Simulation summary

r2SCAN run on (001) SrRuO4 surface in I41/a, tetragonal, top layer 2 O, then SrRu finished: atom-projected moment m of the Ru atoms closest to the surface = 0.78 μB
r2SCAN run on (10-11) Cu4Ti7S16 surface in R3m, rhombohedral, top layer 4 S, then Cu, 3 Ti and Cu finished: E_vac − EF = 5.6 eV
r2SCAN+U run on beta-CrPO4 in Cmcm, (010) surface, ending in half a plane of Cr over 2 O, from the bulk band edges finished: conduction band minimum below the vacuum level = 6.1 eV
r2SCAN run on (10-10) La6FeGe2S14 surface in P3, trigonal, top layer S, then S, La, GeS, LaS, S, La, S, S and Fe, from the bulk band edges finished: conduction band minimum below the vacuum level = 4.2 eV
DD-RSH-CAM run on Rh2O3(II)-type aluminum oxide, Mg dopant on an Al site (remark: further charges may be stable) finished: ε(0/+) − Ev = 1.79 eV, Ec − ε(0/+) = 7.54 eV, ε(-/0) − Ev = 2.24 eV, Ec − ε(-/0) = 7.09 eV; vs experiment: Al2O3 (phase not stated): defect level above the valence band = 0.7 eV (for Mg, acceptor on Al site, hole release energy); Al2O3 (sapphire, R-3c): defect level above the valence band = 0.7 eV (single crystal, for Mg, 220 to 300 K, acceptor, thermal energy to free trapped hole, compensated crystals after UV excitation, thermal recombination kinetics)
r2SCAN run on (101) Mg4Pt3Au surface in P4/mmm, tetragonal, top layer a half-occupied layer of Pt, then Mg and Pt finished: E_surf = 1.6 J m-2
HSE06 run on zinc-blende cadmium telluride, As dopant on a Te site finished: defect magnetic moment μ in the q = -1 state = 0 μB
r2SCAN run on α-quartz SiO2 in P3221, Mg on Si's site next to interstitial H finished: ε(-/0) − Ev = 1.39 eV
HSE06 run on gallium(III) telluride (Ga2Te3) in Cc, monoclinic, Sn dopant on a Ga site, Wyckoff site 4a, x = 0.03, y = 0.25, z = 0.5 (remark: further charges may be stable) finished: ε(-/+) − Ev = 0.86 eV, Ec − ε(-/+) = 0.48 eV
r2SCAN with HSE06 band edges run on LiNbO3-type ZnSnO3 in R3c, interstitial H, in the growth that favours it most finished: defect formation energy at the valence band maximum (q = +1) = -1.94 eV, defect formation energy at the valence band maximum (q = 0) = 1.19 eV
r2SCAN+rVV10 run on C10H8CdN2O4S in P-421m, tetragonal finished: atomic volume = 11 Å3/atom
r2SCAN with HSE06 band edges run on zinc-blende ZnS in F-43m, H on S's site, in the growth that favours it most finished: formation energy with the Fermi level at midgap = 2.07 eV